Computed values

Ti at the Σ11 (113)[1-10] symmetric tilt grain boundary in bcc Mo, most open Mo substitutional site, solute coverage 1/0.99 nm⁻² by r2SCAN (remark: this method missed its lab check) → segregation energy ΔE_seg from a bulk Mo substitutional site (negative if bound) -0.28 eV